DFT results

Task: estimate the mBEEF result for Bi2PbTe3Se in Pm (remark: doubtful: it includes the strain energy of another functional's geometry).
Answer: energy of mixing from PbBi2Te4 and PbBi2Se4 in the R-3m structure 7.736 meV/atom